DFT results

Q: What does PBEsol on HSE06 geometries give for a substitutional Mn impurity at the La site in hexagonal lanthanum(III) oxide (No. 164) (charge 0, spin 2, about C1 symmetry, nucleus: Mn with 4 O at 1.89 to 1.93 Å, part of the defect and with the most spin) (remark: not checked against measurements)?
A: The nuclear quadrupole coupling constant of ⁵⁵Mn is 72.7 MHz.

Q: What does hybrid DFT (HSE06) give for a complex of a substitutional O impurity at the N site and a substitutional Mn impurity at the Ga site in gallium(III) nitride (charge 0, spin 5/2, about Cs symmetry, nucleus: Mn with 3 N at 2.05 Å and 1 O at 2.16 Å, part of the defect and with the most spin) (remark: not checked against measurements)?
A: The nuclear quadrupole coupling constant of ⁵⁵Mn is 55.2 MHz and the η_EFG is 0.05.